First-principles data

With HSE06, we obtain for ZrV$_3$O$_6$ (R$\bar{3}$) (constrained to the ZrNb$_3$O$_6$ lattice) a mean NN distance of 2.000 Å and an average distance from the V site to its 5 nearest neighbors of 2.048 Å.

With r²SCAN, we obtain for Co$_2$Al$_2$Sn (P$\bar{3}$m1) (constrained to the Co$_2$Al$_2$Ge lattice) a mean NN distance of 2.365 Å and an average distance from the Sn site to its 6 nearest neighbors of 2.403 Å.

With PBEsol, we obtain for Mn$_2$Fe$_3$Co$_2$ (Cm) (applied [010]–[001] shear of +1.8%) a mean NN distance of 2.386 Å, a min. Fe–1NN distance of 2.383 Å and a distance from Fe to its farthest first-shell neighbor of 2.424 Å.

With PBEsol, we obtain for Ca$_3$CoO (Pm$\bar{3}$m) (magnetic ordering: UUD) a mean NN distance of 2.531 Å.